Calculated properties

[DFT-r2SCAN] rocksalt rubidium iodide: crystal density = 3.475 g/cm³, mean distance to the closest neighbouring atom = 3.702 Å, lattice constant a = 7.404 Å, average distance from the Rb site to its 6 nearest neighbors = 3.702 Å; vs measured: density = 3.56 g/cm³ (rock-salt), a = 7.342 Å (fcc, 298 K)